Simulation summary

Crystal; Space group; Functional; Remark; ΔE_f [eV atom⁻¹]
Fe14AlSn; Cmmm; GAM; doubtful: it includes the strain energy of another functional's geometry; 0.04
monoclinic C5H4Cl2OS2; C2/c, No. 15; r²SCAN+D3(BJ); -; -0.25
monoclinic Sc2Ba2O5; C2/m, No. 12; r2SCAN meta-GGA; -; -3.41
hexagonal HgKRbSb; P63mc, No. 186; PET-OMAD-S (machine-learned potential); -; -0.32
orthorhombic SiSSe; Pmm2, No. 25; SOGGA; doubtful: it includes the strain energy of another functional's geometry; -0.46
tetragonal In2PBi; I-42d, No. 122; DFT (PBEsol); -; -0.06
tetragonal CrV4CN4; I4mm, No. 107; SevenNet-l3i5 (machine-learned potential); -; -0.81
hexagonal Ga3CuNiPdY3; P-6, No. 174; r2SCAN meta-GGA; -; -0.71
Cs2KInCl4; Cm; SCAN; doubtful: it includes the strain energy of another functional's geometry; -1.92
tetragonal GaAsS4; I-4, No. 82; r2SCAN meta-GGA; -; -0.36
monoclinic Al2PtW4Nb; Pm, No. 6; rVV10; -; -0.06
trigonal Ta10Si6C; P-31m, No. 162; revTPSS; doubtful: it includes the strain energy of another functional's geometry; -0.73